Calculated properties

According to GGA-PBEsol, the (11-20) face of ZrCuSn (P6₃mc, hexagonal) (6.6 Å thick layer) has a surface energy of 1.6 J/m2.